Simulation summary

In experiments on As2Se3 (P21/c), the density is 4.85 g/cm³ (monoclinic, single crystal, 293 K). In experiments on As2Se3 (phase not stated), the cohesive energy is 2.93 eV per atom (heats of formation). r2SCAN+rVV10 predicts that alpha-diarsenic triselenide has a density ρ of 4.91 g/cc, an energy above the lowest-energy combination of other phases of -34 meV per atom and an atomisation energy per atom of 2.98 eV/atom.
r2SCAN+rVV10 gives 1T-chromium ditelluride a density ρ of 6.54 g/cc, an energy above the lowest-energy combination of other phases of 18 meV per atom, an atomisation energy per atom of 3.28 eV/atom and a DOS at EF of 0.43 per eV per atom.
r²SCAN predicts that cubic cobalt orthogermanate (Co2GeO4) (space group Fd-3m, #227) has a density ρ of 5.88 g/cc and an atomisation energy per atom of 4.96 eV/atom.
r²SCAN gives orthorhombic BaRh5P2 (space group Immm, #71) a density ρ of 9.04 g/cc, an energy above the lowest-energy combination of other phases of 15 meV per atom, an atomisation energy per atom of 5.23 eV/atom and a DOS at EF of 0.35 per eV per atom.
r²SCAN gives Mg5Ga2 (space group Ibam) a density ρ of 3.07 g/cc, an energy above the lowest-energy combination of other phases of -10 meV per atom, an atomisation energy per atom of 2.18 eV/atom and a DOS at EF of 0.35 per eV per atom.
r2SCAN+rVV10 predicts that orthorhombic Hf4ZnN2 (space group Cmcm, #63) has a density ρ of 12.99 g/cc, an energy above the lowest-energy combination of other phases of 9 meV per atom, an atomisation energy per atom of 6.72 eV/atom and a DOS at EF of 0.26 per eV per atom.
r²SCAN gives tetragonal ZrNbCu (space group P4/nmm, #129) a density ρ of 7.83 g/cc, an energy above the lowest-energy combination of other phases of 33 meV per atom, an atomisation energy per atom of 5.40 eV/atom and a DOS at EF of 0.84 per eV per atom.
r²SCAN gives cubic TaGe32Si31 (space group P-43m, #215) a density ρ of 4.08 g/cc, an energy above the lowest-energy combination of other phases of 85 meV per atom and an atomisation energy per atom of 4.26 eV/atom.
r²SCAN gives tetragonal PrNi2Si2 (space group I4/mmm, #139) a density ρ of 6.59 g/cc, an energy above the lowest-energy combination of other phases of -40 meV per atom and a DOS at EF of 0.62 per eV per atom.